{"compound": "NbCr₂C₂ (niobium chromium carbide)", "space_group": "R3̄m", "method": "LDA", "volume [Å³ per atom]": 10}
{"compound": "K2Ca2PAs", "space_group": "P4mm", "method": "MACE-MPA-0+D3(BJ) (machine-learned potential)", "volume [Å³ per atom]": 30}